Computed values

- indium aluminum phosphide In₇AlP₈ in Fmm2: r²SCAN+SOC E_form -0.4 eV per atom
- In₈P₃As₅ in Cm, Pb_In (site 6 of 6), 1 out of 16: r2SCAN meta-GGA calculated energy separation between the highest filled and lowest empty states 0.000 eV
- hafnium platinum indium antimonide Hf₂Pt₂InSb in I4̄2d, (110) surface, 4.5-Å-thick slab: mBEEF conduction band minimum below the vacuum level 4.1 eV
- MnRhCoGa in F-43m, (110) surface, 6.2 Å film: DFT (PBEsol) mean density of states in a window of roughly ±0.2 eV centred on E_F 0.870 states/eV per atom, spin polarization near the Fermi level 10.43 %, largest atomic spin magnetic moment 3.564 Bohr magnetons
- magnesium zinc oxide MgZnO₂, (001) film, ~12 Å thick ({110} of the parent cubic lattice), outermost Zn replaced by Cu: DFT (PBEsol) net magnetic moment μ 0.1 μB/atom
- L12 TaCo3 in Pm-3m, Na substituting for Ta, 1 in 8: optB88-vdW mean density of states in a window of roughly ±0.4 eV centred on E_F 1.196 states/eV per atom
- intermetallic Sr₂Cu₄Ga₃Sn in P4̄m2, Va_Ga× (4-fold site), 30 atoms per supercell: DFT (PBEsol) mean density of states in a window of roughly ±0.4 eV centred on E_F 0.474 states/eV per atom
- Sn2GeSi9 in P1, neutral Sn vacancy (next to 4 Si), 24-atom cell, from the pure elements: HSE06 hybrid DFT (remark: doubtful: it includes the strain energy of another functional's geometry) E_f 3.7 eV
- tantalum niobium vanadium carbide Ta₄NbV₃C₈ in Pmm2, B_C (site 4 of 6), 1 out of 16: DFT (PBEsol) energy of substitution 0.2 eV
- Cu₂ZnSiS₂Te₂ in C2, Se_S, 1 out of 8: DFT (PBEsol) energy of substitution 0.4 eV
- Sr₄Sb₂N in I4/mmm: PET-OMat-S (machine-learned potential) V/N 32 Å3/atom
- germanium phosphide in R3m, sheet, 1L: r2SCAN meta-GGA conduction band minimum below the vacuum level 4.3 eV
- BaSrGe₄Sb₄ in P2/m: SevenNet-0 (machine-learned potential) E_form -0.3 eV per atom
- In₃AlN₂As₂ (010) in Cm, 7.3-Å-thick slab: r²SCAN+rVV10 calculated energy gap 0.4 eV
- intermetallic MoAl, (100) film, about 8 Å thick, with platinum in place of the outermost aluminum: DFT (PBEsol) mean distance to the closest neighbouring atom 2.478 Å, out-of-plane distance between the outermost atoms 6.202 Å, nearest-neighbor distance between a substituted site and the rest of the film 2.437 Å
- NbCo2Ni in R-3m: DFT (PBEsol) a 5.113 Å, cell parameter along the c axis 18.52 Å, ρ 9.600 g cm⁻³, mean distance to the closest neighbouring atom 2.463 Å, closest atom–atom distance 2.419 Å
- Sc3AuAl2 in P4/mmm, (110) surface, 12.0 Å film: HSE06 hybrid DFT (remark: doubtful: it includes the strain energy of another functional's geometry) surface energy per unit area 1.3 J/m²
- Y3Au5 in P-62m, (10-10) surface, 6.3 Å film: r²SCAN+SOC mean density of states in a window of roughly ±0.2 eV centred on E_F 0.646 states/eV per atom
- fluorite-type cobalt disilicide in Fm3̄m, Cd_Co, 1 out of 16: optB86b-vdW (remark: doubtful: it includes the strain energy of another functional's geometry) energy of substitution 3.9 eV
- SnGe₂Si₄C₃ in Cm: PET-MAD-S 1.6 (machine-learned potential) B_0 124 GPa
- KOsOCl₄, Cs_K in a sheet, 1 out of 4: mBEEF workfunction 7.1 eV
- titanium manganese germanide Ti₉MnGe₇ in P3̄1m, long dopant–dopant distance: r2SCAN meta-GGA mean density of states in a window of roughly ±0.4 eV centred on E_F 0.600 states/eV per atom, spin polarization near the Fermi level 3.14 %, largest atomic spin magnetic moment 3.363 Bohr magnetons, defect–defect interaction energy (negative if attractive) -0.032 eV
- gamma2-Mn₅Al₈ in R3m, Nb_Mn (next to 7 Al and 5 Mn), 1 out of 10: DFT (PBEsol) (remark: doubtful) energy of substitution 0.6 eV
- lithium thallium fluoride LiTl₄F₅ in I4/m, O_F (2-fold site), 1 out of 15: r2SCAN meta-GGA (remark: doubtful: it includes the strain energy of another functional's geometry) energy of substitution 3.8 eV
- intermetallic BaYPt₂ (110) in P4/mmm, 7.5-Å-thick slab: HSE06 hybrid DFT (remark: doubtful) mean density of states in a window of roughly ±0.2 eV centred on E_F 0.358 states/eV per atom
- barium copper silicide BaCuSi in P4/nmm: r²SCAN-L mean density of states in a window of roughly ±0.2 eV centred on E_F 0.518 states/eV per atom
- vanadium boride V₃B₂ in P4/mbm, Te_B, 1 out of 12: r²SCAN+SOC energy of substitution 5.8 eV
- CuGe2P3 in Imm2: r2SCAN meta-GGA calculated energy gap 0.0 eV; vs measured: CuGe2P3 (phase not stated): band gap = 0.9 eV (298 K)
- intermetallic TiRuRhZn in P4mm: r2SCAN meta-GGA mean density of states in a window of roughly ±0.4 eV centred on E_F 0.484 states/eV per atom
- InAl₄As₄Sb in R3m, Cuᵢ×, 40-atom host supercell, chemical potentials taken from the elemental phases: DFT-LDA (remark: doubtful: it includes the strain energy of another functional's geometry) E_f 1.5 eV
- intermetallic Mg₂Ir₂Li₃Zn in C222: DFT (PBEsol) (remark: doubtful: the cell and its end members may not have kept one structure) formation energy referenced to the I4/mmm phases of MgIrZn₂ and MgIrLi₂ -30.86 meV/atom
- Mg₂Zn₃STe₄ in R3m: MS0 hole effective mass (harmonic mean over directions) 0.295 m0